According to GW (G0W0@r2SCAN), dibarium silicate (Ba2SiO4) (P213) (start: r²SCAN) has a calculated bandgap of 6.47 eV. According to r2SCAN, rock-salt lead monoselenide (Fm-3m) has a ρ_calc of 8.06 g/cm³, a decomposition energy (negative if stable) of -370 meV atom⁻¹ and an atomisation energy per atom of 3.35 eV/atom. As measured, it has a density of 8.1 g/cm³ (clausthalite, cubic, single crystal) and a cohesive energy of 523 kJ/mol (heats of formation). At the r2SCAN level, Aurivillius-phase Bi2W2O9 (Pbcn) shows a net magnetic moment μ of 0.00 μB per atom. At the rev-vdW-DF2 level, Rb11Ag3O5 (R3m) shows a ρ_calc of 4.38 g/cm³ and a N(E_F) of 0.22 per eV per atom. At the Boltzmann equation in PET-MAD, on a structure that the potential relaxed and DFT didn't level, LiLuZnP2 (P3m1) (temperature: 300) shows a mean LTC at 300 K (phonon Boltzmann equation, machine-learned force field) of 7.78 W/m-K, a largest eigenvalue of the κ_l tensor at 300 K (MLIP + BTE) of 8.41 W/m-K, a lattice thermal conductivity along the least conductive direction at 300 K (BTE, machine-learned potential) of 6.53 W/m-K, a highest-to-lowest directional ratio of lattice thermal conductivity κ_l at 300 K obtained by solving the BTE with a machine learning potential (MLP) of 1.29, a MLIP-BTE average κ_lat at 300 K with no isotope scattering of 7.84 W/m-K and a MLIP-BTE average phonon linewidth normalized by frequency at 300 K of 1.59 %. At the Ziman's formula (on r2SCAN's electron-phonon coupling, with PBEsol's spin-orbit correction) level, Lu3Ge2Si2 (Immm) (spin-orbit: if heavy) shows a d ln ρ_e-ph/dT at T = 300 K (r2SCAN, SOC-corrected where applicable) of 0.370 % per K. At the r2SCAN level, a Mn5Pt7(010) slab (Pmmm) shows a specific surface energy of 2.04 J/m2. According to r2SCAN, TaNbMoSi6 (P2) has a heat of formation of -0.46 eV/atom. According to r2SCAN+rVV10, SiAsPS6 (Cc) has a bulk modulus B of 23 GPa. According to optB86b-vdW, ZrAsTe (P4/nmm) has a ρ_calc of 6.98 g/cm³, a decomposition energy (negative if stable) of 48 meV atom⁻¹ and a N(E_F) of 0.33 per eV per atom. According to r2SCAN, PaMn2 (P63/mmc) has a bulk modulus B of 72 GPa. At the PBEsol level, B2 LaMg shows a heat of formation of -0.09 eV/atom. As measured, it has a formation enthalpy of -24.3 kJ/mol, or -0.126 eV/atom (298 K).